First-principles data

Within r2SCAN meta-GGA, Ag<sub>2</sub>Cr<sub>3</sub>Se<sub>4</sub>S<sub>2</sub>Te (P3) (remark: doubtful: it includes the strain energy of another functional's geometry) is found to have an E<sub>form</sub> of -0.32 eV atom⁻¹.
A neutral Ni monovacancy (site 1 of 2) in RuNi<sub>2</sub>AgAl<sub>4</sub> (P4/mmm) (supercell size: 32 atoms, reference: pure elements) was studied in DFT-LDA, where its formation energy equals 1.18 eV.
A Sn-on-As substitution (site 2 of 5) in ordered Ga<sub>0.6</sub>Al<sub>0.4</sub>As (R3m) (doped with 6.67% tin) was studied in DFT (PBE), where its lattice parameter a equals 4.084 Å, its cell length c equals 49.92 Å, its mean dopant-site bond length (CN = 4) equals 2.604 Å and its volume change per atom equals 1.592 %.
Within optB88-vdW, a neutral W vacancy (next to 6 Se) in WMoS2Se2 (P3m1) (36-atom cell) is found to have a total magnetic moment per cell of 0.018 Bohr magnetons and a maximum spin magnetic moment on a single atom of 0.001 Bohr magnetons.
Within DFT (PBE), rock-salt hafnium nitride(110) surface (Fm-3m) (slab thickness = 9.6 Å) is found to have a ⟨d<sub>NN</sub>⟩ of 2.203 Å, a film thickness (nucleus to nucleus) of 7.871 Å and a separation of the closest pair of atoms of 2.145 Å.
Fe<sub>3</sub>Ni<sub>5</sub> (P2/m) was studied in DFT-LDA, where its spin polarization around the Fermi energy equals -27.70 % and its maximum spin magnetic moment on a single atom equals 2.298 Bohr magnetons.
Within WC, FeB-type hafnium monosilicide(001) surface (slab thickness = 15.6 Å) is found to have a DOS within ~0.2 eV of E<sub>F</sub> of 0.540 states/eV per atom.
FeSi-type RhSn(001) surface (slab thickness = 5.1 Å) was studied in DFT (PBEsol), where its ⟨d<sub>NN</sub>⟩ equals 2.626 Å, its film thickness (nucleus to nucleus) equals 3.461 Å and its separation of the closest pair of atoms equals 2.588 Å.
Within DFT (PBEsol), TiMoC (I-4m2) is found to have a cell volume per atom of 12.6 A^3/atom.
HfSnGeSiO<sub>8</sub> (C2) was studied in MACE-MPA-0 (machine-learned potential), where its modulus of rigidity (Hill average) equals 13.83 GPa, its modulus of elasticity (Hill average) equals 30.56 GPa and its highest Γ-point phonon frequency of the simulation cell equals 958.0 cm^-1.
A 2D sheet of ordered MoSe<sub>0.5</sub>S<sub>1.5</sub> was studied in rSCAN (remark: doubtful: it includes the strain energy of another functional's geometry), where its E<sub>form</sub> equals -0.91 eV atom⁻¹.
Within DFT (PBE), In<sub>3</sub>Al<sub>2</sub>As<sub>2</sub>Sb<sub>3</sub>(11-20) surface (R3m) (slab thickness = 4.4 Å) is found to have an E<sub>surf</sub> of 0.32 J m-2.
L10 NiFe(110) surface (P4/mmm) (slab thickness = 10.5 Å) was studied in DFT (PBE) (remark: doubtful: it includes the strain energy of another functional's geometry), where its E<sub>surf</sub> equals 2.37 J m-2.
Heusler TiAlRu<sub>2</sub>(110) surface (Fm-3m) (slab thickness = 4.3 Å) was studied in DFT (PBEsol), where its work function Φ equals 4.70 eV.
Within DFT (PBEsol), ordered CdSe<sub>0.75</sub>S<sub>0.25</sub> (P-43m) is found to have a cell volume per atom of 27.3 A^3/atom.
Within DFT (PBE), neutral Ge on the Ga site (4-fold site) in alpha-Ga<sub>4</sub>GeO<sub>8</sub> (supercell size: 26 atoms, reference: pure elements) is found to have a formation energy of 2.06 eV.
Within DFT (PBE), CaF2-type cobalt disilicide(111) surface (slab thickness = 18.4 Å) is found to have a DOS within ~0.2 eV of E<sub>F</sub> of 0.475 states/eV per atom.
Within DFT-LDA, As substituting for Ge in GeSi4C (P3m1) (1 in 4) is found to have a substitution energy of 1.02 eV.
Within PET-OMat-S (machine-learned potential), MnZnF<sub>2</sub>Cl<sub>2</sub> (Cmmm) is found to have a cell volume per atom of 16.9 A^3/atom.
Within DFT (PBEsol), a neutral S vacancy in a sheet of NbS2 (36-atom cell, S-rich) is found to have a formation energy of 1.84 eV.
Within LAK, tin dioxide (I-42d) is found to have a computed largest E<sub>g</sub> near the Fermi energy of 2.926 eV and a computed HOMO-LUMO energy gap ΔE<sub>HL</sub> of 2.926 eV. As measured, SnO2 (P42/mnm) has a band gap of 3.7 eV (n-type).
Within MACE-MPA-0 (machine-learned potential), a neutral Zn monovacancy in ordered Mg<sub>0.5</sub>Zn<sub>0.5</sub>O (P-4m2) (supercell size: 32 atoms, reference: pure elements) is found to have a formation energy of 4.36 eV.
Within DFT (PBEsol), the (11-20) surface of Nb2CN (R-3m) (9.4 Å film) is found to have a work function Φ of 3.81 eV.
The (0001) surface of beta-Sn3N4 (P63/m) (5.2 Å film) was studied in DFT (PBEsol), where its conduction band minimum below the vacuum level equals 5.63 eV.
Within PET-OMAD-S (machine-learned potential), Pt<sub>3</sub>Rh<sub>5</sub> (I4/mmm) is found to have a mixing energy relative to Rh and Pt in the Fm-3m structure of -27.61 meV atom⁻¹.
The (100) surface of LiMnAs (P4/nmm) (5.7 Å film) was studied in DFT (PBEsol) (remark: not the ground state), where its work function Φ equals 3.33 eV.
Li4Cl3Br (R-3m) was studied in DFT (PBEsol), where its Debye temperature Θ<sub>D</sub> from the average sound velocity equals 388.0 K.
A neutral H vacancy in α-NaH2N (Fddd) (32-atom cell) was studied in r2SCAN meta-GGA, where its mean outward NN displacement Δr around the defect equals 0.035 Å and its largest atomic shift in the host crystal equals 0.829 Å.
wurtzite lithium chloride(10-10) surface (slab thickness = 3.4 Å) was studied in HSE06 hybrid DFT, where its IP equals 8.63 eV.
Within DFT (PBE), orthorhombic nickel germanide(100) surface (Pnma) (slab thickness = 10.6 Å) (remark: doubtful: it includes the strain energy of another functional's geometry) is found to have an E<sub>surf</sub> of 1.66 J m-2.
Within PET-MAD-S 1.6+D3(BJ) (machine-learned potential), calcium hafnium sulfide (R32) is found to have an E<sub>form</sub> of -2.09 eV atom⁻¹.
Within vdW-DF2, cesium nickel chloride(11-20) surface (P6<sub>3</sub>/mmc) (slab thickness = 14.2 Å) is found to have an IP of 5.43 eV.